the gas-phase ligand exchange BCl(CH2CH3)2 + Zn(C2H5)2 → B(CH2CH3)3 + Zn(C2H5)Cl was studied in ωB97X-D3(BJ), where its B-C distance (new bond in the first product) equals 1.58 Å, its B-C Mayer bond order (new bond in the first product) equals 1.12, its Hirshfeld charge on the B in the first product equals 0.19 e, its Zn-Cl distance (new bond in the second product) equals 2.11 Å, its Zn-Cl Mayer bond order (new bond in the second product) equals 1.02 and its Hirshfeld charge on the Zn in the second product equals 0.50 e.